First-principles data

We ran RPBE on r2SCAN+rVV10 geometries on Ru/1H-WS2 free-standing monolayer with a four-S vacancy cluster made of two adjacent empty columns (one Ru atom) (remark: not checked against measurements; assumes that the spin changes freely; leaving the opening costs more) and found that its barrier to pass through the sheet from where it lands is 2.13 eV.

When one Zn atom on a substrate-free 1H-MoSe2 single layer with an isolated Se vacancy in the upper atomic plane of Se is calculated with RPBE on r2SCAN+rVV10 geometries (remark: not checked against measurements), the barrier to pass through the sheet from where it lands (from above) is 4.06 eV and the barrier to pass through the sheet from where it lands (from below) is 3.70 eV.

When one Cs atom on a substrate-free 1H-MoS2 single layer with an isolated S vacancy in the upper atomic plane of S is calculated with RPBE on r2SCAN+rVV10 geometries (remark: not checked against measurements), the barrier to pass through the sheet from where it lands (from above) is 12.07 eV and the barrier to pass through the sheet from where it lands (from below) is 11.82 eV.

We ran RPBE on r2SCAN+rVV10 geometries on one Sn atom on free-standing monolayer h-BN with a divacancy (remark: not checked against measurements; leaving the opening costs more) and found that its barrier to pass through the sheet from where it lands is 1.60 eV.

When isolated Na atom on a suspended pristine 1H-MoTe2 monolayer is calculated with rev-vdW-DF2 on r2SCAN+rVV10 geometries (remark: not checked against measurements), the barrier to pass through the sheet from where it lands is 3.52 eV.

When one Sn adatom on free-standing monolayer 1H-MoS2 with one Mo replaced by Nb is calculated with RPBE on r2SCAN+rVV10 geometries (remark: not checked against measurements), the barrier to pass through the sheet from where it lands is 6.98 eV.

We ran r2SCAN+rVV10 on one Al atom on a substrate-free 1H-MoS2 single layer with an isolated S vacancy in the upper atomic plane of S (remark: not checked against measurements; assumes that the spin changes freely) and found that its barrier to pass through the sheet from where it lands (from above) is 4.17 eV and its barrier to pass through the sheet from where it lands (from below) is 3.59 eV.

We ran rev-vdW-DF2 on r2SCAN+rVV10 geometries on In/1T-HfS2 monolayer with one upper-face S monovacancy (one In atom, no substrate) (remark: not checked against measurements) and found that its barrier to pass through the sheet from where it lands (from above) is 3.73 eV and its barrier to pass through the sheet from where it lands (from below) is 3.49 eV.